Simulation summary

## B1 Ga1 P2 (No. 115)
PBE+D3(BJ) results
remark: doubtful: it includes the strain energy of another functional's geometry
excess enthalpy over a mechanical mixture of F-43m BP and F-43m GaP: 235.5 meV atom⁻¹